[r2SCAN] Nd₃CuAl₅ [P-62m], no spin: energy of formation = -0.47 eV/atom
[r2SCAN] LiTiO(PO₄) [Aem2]: energy of formation = -2.79 eV/atom
[r2SCAN] double perovskite Ca₂AlTaO₆: energy of formation = -3.37 eV/atom
[r2SCAN] Sr₅La₇Cu₁₂O₃₆ [C2]: energy of formation = -1.98 eV/atom
[r2SCAN+rVV10] CuAlTe2 [I-42d]: energy of formation = -0.40 eV/atom
[r2SCAN] Ir₂Zn₂B [Amm2]: energy of formation = -0.21 eV/atom
[PBE] K₂Li₅Pt₁₀ [Amm2]: energy of formation = -0.49 eV/atom
[PBE] LaMg2Ir3 [P6/mmm]: energy of formation = -0.35 eV/atom
[r2SCAN] DyMgPd [P-62m]: energy of formation = -0.70 eV/atom
[r2SCAN] L12 TmIn₃: energy of formation = -0.48 eV/atom
[r2SCAN] Sr2CeO4 [Pbam]: energy of formation = -3.33 eV/atom
[r2SCAN+rVV10] Cs₂SnO₂ [P2₁/c]: energy of formation = -1.56 eV/atom
[r2SCAN] NpCu2Si2 [I4/mmm]: energy of formation = -0.51 eV/atom
[r2SCAN] GdRh₂B₂C [I4/mmm]: energy of formation = -0.66 eV/atom
[r2SCAN] RbNa₅Be₈O₁₁ [P-1]: energy of formation = -2.43 eV/atom
[r2SCAN+rVV10] SrPbSnF6 [P-1]: energy of formation = -3.08 eV/atom